DFT results

We ran SevenNet-0+D3(BJ) (machine-learned potential) on orthorhombic BaZnO2 (Cmcm, orthorhombic) and found that its heat of formation is -2.12 eV per atom.
When tetragonal SnAuAgIn (P42/mmc, tetragonal) is calculated with SevenNet-0 (machine-learned potential) (remark: doubtful: it relaxed to a cell whose proportions differ from the given one's by over 8%), the heat of formation is -0.02 eV per atom.
When tetragonal ordered Mg0.4Zn0.6O (I4/mmm, tetragonal) is calculated with r²SCAN, the heat of formation is -2.11 eV per atom.
We ran LDA on TlNaCdSnS4 (I-4) (remark: doubtful: it relaxed to a cell whose proportions differ from the given one's by over 8%) and found that its heat of formation is -0.66 eV per atom.
When monoclinic Y3Tl3S3TeSe2 (Cm, monoclinic) is calculated with MACE-MPA-0 (machine-learned potential), the heat of formation is -1.39 eV per atom.
When BeCdSn2Sb4 (I-42m) is calculated with AM05 (remark: doubtful: it includes the strain energy of another functional's geometry), the heat of formation is 0.02 eV per atom.
We ran PET-OMat-S (machine-learned potential) on TaMo3CN (Cm) and found that its heat of formation is -0.29 eV per atom.
We ran GGA-PBEsol on GaAl5N4P2 (P3m1) and found that its heat of formation is -0.86 eV per atom.
We ran r2SCAN+rVV10 on tetragonal LaSc2Ga2 (I4/mmm, tetragonal) and found that its heat of formation is -0.59 eV per atom.
When hexagonal SrRu3Ga2 (P6/mmm, hexagonal) is calculated with AM05, the heat of formation is -0.04 eV per atom.
When orthorhombic Ti5Pb (Cmmm, orthorhombic) is calculated with LDA (remark: doubtful: it includes the strain energy of another functional's geometry), the heat of formation is -0.08 eV per atom.
We ran rVV10 on Zn3Se2Te (Pmm2) (remark: doubtful: it includes the strain energy of another functional's geometry) and found that its heat of formation is -0.56 eV per atom.
When monoclinic In2Ga2SeS2Te (Cm, monoclinic) is calculated with r2SCAN+D3(BJ), the heat of formation is -0.64 eV per atom.
When orthorhombic WVGe2Si2 (Amm2, orthorhombic) is calculated with r²SCAN, the heat of formation is -0.15 eV per atom.
When tetragonal WIr (I41/amd, tetragonal) is calculated with r2SCAN+rVV10, the heat of formation is -0.14 eV per atom.
We ran MACE-MPA-0 (machine-learned potential) on rhombohedral Zr2RuCo3 (R-3m, rhombohedral) and found that its heat of formation is -0.33 eV per atom.